Simulation summary

Crystal	Space group	Case	Functional	Computed E_g [eV]
Pb2CoTeO6	R-3	+3.6% uniaxial strain along [0001]	HSE	3.42